DFT results

Rh$_{2}$Ni$_{5}$Al$_{7}$ in No. 10; DFT-LDA; average DOS within approximately ±0.4 eV of the Fermi level: 0.434 states/eV per atom
Y$_{4}$FeGe$_{8}$ in No. 25; v2-sregTM; average DOS within approximately ±0.4 eV of the Fermi level: 0.489 states/eV per atom; near-E$_{F}$ spin polarization: -16.14 %; maximum site-projected spin moment: 1.518 μB
TiNbGaC in No. 186, $\mathrm{Al_{Ga}}$, x_Al = 25%; rev-vdW-DF2; average DOS within approximately ±0.4 eV of the Fermi level: 0.343 states/eV per atom
Sc$_{3}$URe$_{8}$ in No. 156; DFT-LDA; average DOS within approximately ±0.4 eV of the Fermi level: 1.166 states/eV per atom; near-E$_{F}$ spin polarization: 4.42 %; maximum site-projected spin moment: 0.330 μB
MoCu$_{3}$Se$_{4}$ in No. 215, $\mathrm{Se_{Mo}}^{0}$, supercell size: 32 atoms; r²SCAN+D3(BJ); average DOS within approximately ±0.4 eV of the Fermi level: 0.626 states/eV per atom
MgY$_{3}$Sc$_{3}$Se$_{8}$ in No. 166, $\mathrm{V_{Se}}^{0}$ (6-fold site), supercell size: 30 atoms; GGA-PBEsol; average DOS within approximately ±0.4 eV of the Fermi level: 0.324 states/eV per atom
C11b MoGe$_{2}$, $\mathrm{Sb_{Ge}}$, site fraction 1/18; DFT-LDA; average DOS within approximately ±0.4 eV of the Fermi level: 0.275 states/eV per atom
Y$_{3}$Tl in No. 166, +0.75% biaxial strain in the (111) plane; GGA-PBEsol; average DOS within approximately ±0.4 eV of the Fermi level: 1.227 states/eV per atom
Hf$_{3}$Cu$_{4}$Si$_{2}$ in No. 189, $\mathrm{Co_{Cu}}$ (12-fold site), site fraction 1/12; r²SCAN; average DOS within approximately ±0.4 eV of the Fermi level: 0.350 states/eV per atom
Ti7TaC4 in R3m, Zr substituting for Ta, 1 in 4; HSE; average DOS within approximately ±0.4 eV of the Fermi level: 0.307 states/eV per atom
TiPd$_{2}$Sb in No. 123, $\mathrm{Ge_{Sb}}$, site fraction 1/8; GGA-PBEsol; average DOS within approximately ±0.4 eV of the Fermi level: 0.744 states/eV per atom
Sc$_{4}$FeCo$_{3}$ in No. 139, $\mathrm{Ga_{Co}}$ (site 1 of 2), site fraction 1/12; HSE12s; average DOS within approximately ±0.4 eV of the Fermi level: 0.280 states/eV per atom